Calculated properties

- SrCa₂CuF₈ [P1̄]: r2SCAN meta-GGA rms displacement along one axis at 298 K (Sr) 0.088 Å, rms displacement along one axis at 298 K (Ca) 0.093 Å, rms displacement along one axis at 298 K (Cu) 0.107 Å, rms displacement along one axis at 298 K (F) 0.119 Å
- Ba₂CoWO₆ [Fm3̄m]: r2SCAN+U rms displacement along one axis at 298 K (Ba) 0.077 Å, rms displacement along one axis at 298 K (Co) 0.070 Å, rms displacement along one axis at 298 K (W) 0.056 Å, rms displacement along one axis at 298 K (O) 0.084 Å
- LiRaYS₃ [Cmcm]: r2SCAN meta-GGA rms displacement along one axis at 298 K (Li) 0.114 Å, rms displacement along one axis at 298 K (Ra) 0.108 Å, rms displacement along one axis at 298 K (Y) 0.085 Å, rms displacement along one axis at 298 K (S) 0.093 Å
- BaGe₃ [P6₃/mmc]: r2SCAN meta-GGA rms displacement along one axis at 298 K (Ba) 0.114 Å, rms displacement along one axis at 298 K (Ge) 0.118 Å
- CaAl2Se4 [Cccm]: r2SCAN+rVV10 rms displacement along one axis at 298 K (Ca) 0.130 Å, rms displacement along one axis at 298 K (Al) 0.102 Å, rms displacement along one axis at 298 K (Se) 0.104 Å
- L12 Cu₃Ag [Pm3̄m]: r2SCAN meta-GGA rms displacement along one axis at 298 K (Cu) 0.093 Å, rms displacement along one axis at 298 K (Ag) 0.081 Å
- Cu₄SiP₈ [I4₁/a]: r2SCAN meta-GGA rms displacement along one axis at 298 K (Cu) 0.108 Å, rms displacement along one axis at 298 K (Si) 0.076 Å, rms displacement along one axis at 298 K (P) 0.078 Å
- wurtzite-derived Mg₂SbN₃: r2SCAN meta-GGA rms displacement along one axis at 298 K (Mg) 0.076 Å, rms displacement along one axis at 298 K (Sb) 0.060 Å, rms displacement along one axis at 298 K (N) 0.074 Å
- MoN (molybdenum mononitride) [P6₃/mmc]: r2SCAN meta-GGA rms displacement along one axis at 298 K (Mo) 0.048 Å, rms displacement along one axis at 298 K (N) 0.058 Å
- Mg2ZnF6 [Pnnm]: r2SCAN meta-GGA rms displacement along one axis at 298 K (Mg) 0.084 Å, rms displacement along one axis at 298 K (Zn) 0.091 Å, rms displacement along one axis at 298 K (F) 0.097 Å
- Y₃InO [Pm3̄m]: r2SCAN meta-GGA rms displacement along one axis at 298 K (Y) 0.083 Å, rms displacement along one axis at 298 K (In) 0.085 Å, rms displacement along one axis at 298 K (O) 0.083 Å
- Ca3Lu4O9 [R3]: r2SCAN meta-GGA rms displacement along one axis at 298 K (Ca) 0.087 Å, rms displacement along one axis at 298 K (Lu) 0.066 Å, rms displacement along one axis at 298 K (O) 0.089 Å
- Lu₆WO₁₂ [R3̄]: r2SCAN meta-GGA rms displacement along one axis at 298 K (Lu) 0.067 Å, rms displacement along one axis at 298 K (W) 0.055 Å, rms displacement along one axis at 298 K (O) 0.079 Å
- BaMgF₄ (barium magnesium fluoride) [Cmc2₁]: r2SCAN meta-GGA rms displacement along one axis at 298 K (Ba) 0.107 Å, rms displacement along one axis at 298 K (Mg) 0.085 Å, rms displacement along one axis at 298 K (F) 0.117 Å
- Ca5Al2Sb6 [Pbam]: r2SCAN+rVV10 rms displacement along one axis at 298 K (Ca) 0.110 Å, rms displacement along one axis at 298 K (Al) 0.106 Å, rms displacement along one axis at 298 K (Sb) 0.101 Å
- Na₂Mn₃Cl₈ [R3̄m]: r2SCAN+U rms displacement along one axis at 298 K (Na) 0.163 Å, rms displacement along one axis at 298 K (Mn) 0.133 Å, rms displacement along one axis at 298 K (Cl) 0.136 Å
- Ag6CoF12 [P-1]: r2SCAN+U rms displacement along one axis at 298 K (Ag) 0.130 Å, rms displacement along one axis at 298 K (Co) 0.101 Å, rms displacement along one axis at 298 K (F) 0.163 Å
- Ca2Fe2O5 [Pnma]: r2SCAN+U rms displacement along one axis at 298 K (Ca) 0.088 Å, rms displacement along one axis at 298 K (Fe) 0.071 Å, rms displacement along one axis at 298 K (O) 0.087 Å
- ZrTi₃N [Pm3̄m]: r2SCAN meta-GGA rms displacement along one axis at 298 K (Zr) 0.069 Å, rms displacement along one axis at 298 K (Ti) 0.076 Å, rms displacement along one axis at 298 K (N) 0.070 Å
- YScS₃ [Pnma]: r2SCAN meta-GGA rms displacement along one axis at 298 K (Y) 0.092 Å, rms displacement along one axis at 298 K (Sc) 0.094 Å, rms displacement along one axis at 298 K (S) 0.089 Å
- CsTmZnTe₃ [Cmcm]: r2SCAN+rVV10 rms displacement along one axis at 298 K (Cs) 0.156 Å, rms displacement along one axis at 298 K (Tm) 0.112 Å, rms displacement along one axis at 298 K (Zn) 0.130 Å, rms displacement along one axis at 298 K (Te) 0.113 Å
- FeTi₂O₅ (iron dititanate) [Cmcm]: r2SCAN+U rms displacement along one axis at 298 K (Fe) 0.077 Å, rms displacement along one axis at 298 K (Ti) 0.067 Å, rms displacement along one axis at 298 K (O) 0.083 Å
- CuF₃ (copper(III) fluoride) [R3̄c]: r2SCAN meta-GGA rms displacement along one axis at 298 K (Cu) 0.065 Å, rms displacement along one axis at 298 K (F) 0.095 Å
- Ba₂PdH₄ [Pnma]: r2SCAN meta-GGA rms displacement along one axis at 298 K (Ba) 0.108 Å, rms displacement along one axis at 298 K (Pd) 0.112 Å, rms displacement along one axis at 298 K (H) 0.195 Å
- Ba2VN3 [Cmce]: r2SCAN meta-GGA rms displacement along one axis at 298 K (Ba) 0.093 Å, rms displacement along one axis at 298 K (V) 0.069 Å, rms displacement along one axis at 298 K (N) 0.103 Å
- 2H-molybdenum diselenide: r2SCAN+rVV10 rms displacement along one axis at 298 K (Mo) 0.067 Å, rms displacement along one axis at 298 K (Se) 0.075 Å
- agmantinite (Ag₂MnSnS₄): r2SCAN meta-GGA rms displacement along one axis at 298 K (Ag) 0.184 Å, rms displacement along one axis at 298 K (Mn) 0.134 Å, rms displacement along one axis at 298 K (Sn) 0.115 Å, rms displacement along one axis at 298 K (S) 0.131 Å
- KPO₂NH [R3̄]: r2SCAN meta-GGA rms displacement along one axis at 298 K (K) 0.130 Å, rms displacement along one axis at 298 K (P) 0.096 Å, rms displacement along one axis at 298 K (O) 0.126 Å, rms displacement along one axis at 298 K (N) 0.102 Å, rms displacement along one axis at 298 K (H) 0.152 Å
- Pr(SO₄)Cl [P2₁/c]: r2SCAN meta-GGA rms displacement along one axis at 298 K (Pr) 0.085 Å, rms displacement along one axis at 298 K (S) 0.079 Å, rms displacement along one axis at 298 K (Cl) 0.100 Å, rms displacement along one axis at 298 K (O) 0.113 Å
- CsAu3Se2 [P-3m1]: r2SCAN+rVV10 rms displacement along one axis at 298 K (Cs) 0.192 Å, rms displacement along one axis at 298 K (Au) 0.183 Å, rms displacement along one axis at 298 K (Se) 0.178 Å
- bandylite (Cu[B(OH)₄]Cl): r2SCAN meta-GGA rms displacement along one axis at 298 K (Cu) 0.103 Å, rms displacement along one axis at 298 K (H) 0.168 Å, rms displacement along one axis at 298 K (B) 0.096 Å, rms displacement along one axis at 298 K (O) 0.108 Å, rms displacement along one axis at 298 K (Cl) 0.128 Å
- Mg₂ZnN₂ [C2/m]: r2SCAN meta-GGA rms displacement along one axis at 298 K (Mg) 0.083 Å, rms displacement along one axis at 298 K (Zn) 0.090 Å, rms displacement along one axis at 298 K (N) 0.079 Å